Calculated properties

According to GGA-PBEsol, Ir$_2$Cu (#140) has a DOS within ~0.2 eV of E$_F$ of 1.417 states/eV per atom, a polarization-averaged intraband plasma energy of 3.969 eV, an in-plane Drude plasma frequency of 2.748 eV, an intraband plasma energy for polarisation parallel to the c axis of 5.670 eV, a product of resistivity and electron mean free path, averaged over directions of 8.296 10⁻¹⁶ Ω m² and a product of resistivity and electron mean free path in the ab plane of 12.49 10⁻¹⁶ Ω m².

At the GGA-PBEsol level, B31 NiSi (under biaxial strain of +2% in the (001) plane) shows a DOS within ~0.2 eV of E$_F$ of 0.254 states/eV per atom, a strain energy E$_s$ of 9.976 meV atom⁻¹ and a direction-averaged in-plane stress σ$_{ip}$ (positive for tension) of 6.041 GPa.

At the PW91 level, BaCaNb$_2$O$_6$ (#123) (under biaxial strain of +1.5% in the (110) plane) shows a DOS within ~0.2 eV of E$_F$ of 0.259 states/eV per atom.

According to LAK, K$_2$AuPCl$_6$ (#225) has a DOS within ~0.2 eV of E$_F$ of 0.045 states/eV per atom.

At the LDA level, In$_2$GaP$_2$Bi (#156) (under biaxial strain of -1% in the (0001) plane) shows a DOS within ~0.2 eV of E$_F$ of 0.033 states/eV per atom, a strain energy E$_s$ of 2.228 meV atom⁻¹ and a direction-averaged in-plane stress σ$_{ip}$ (positive for tension) of -1.363 GPa.

According to r²SCAN, ζ′-Au$_5$Sn (under biaxial strain of +1.6% in the (10-10) plane) has a DOS within ~0.2 eV of E$_F$ of 0.260 states/eV per atom and a direction-averaged in-plane stress σ$_{ip}$ (positive for tension) of 1.689 GPa.

At the r2SCAN+rVV10 level, TaOs$_2$Al (#225) (keeping the VOs$_2$Al lattice) shows a DOS within ~0.2 eV of E$_F$ of 0.042 states/eV per atom.

At the GGA-PBEsol level, body-centered tetragonal Sn (#139) ((110) biaxial strain, ε$_∥$ = +2.4%, ε$_⊥$ = 0) shows a DOS within ~0.2 eV of E$_F$ of 0.532 states/eV per atom, a ⟨v$_F$⟩ of 14.95 10⁵ m/s and a direction-averaged in-plane stress σ$_{ip}$ (positive for tension) of 2.535 GPa.

According to GGA-PBE, NiCoPtAl$_3$ (#99) has a DOS within ~0.2 eV of E$_F$ of 0.499 states/eV per atom.

According to MS2, SrTi$_2$SnS$_6$ (#123) (pressurized to 4 GPa) has a DOS within ~0.2 eV of E$_F$ of 0.208 states/eV per atom.

At the GGA-PBE level, Pd2AgRu (Fm-3m) shows a DOS within ~0.2 eV of E$_F$ of 0.975 states/eV per atom, a ⟨v$_F$⟩ of 2.064 10⁵ m/s, a DOS spin polarization near E$_F$ of -52.35 % and a maximum local spin moment of 2.037 Bohr magnetons.

According to LDA, Ti$_3$Nb$_2$C$_2$N$_3$ (#44) ((001) biaxial strain, ε$_∥$ = -2.25%, ε$_⊥$ = 0) has a DOS within ~0.2 eV of E$_F$ of 0.390 states/eV per atom.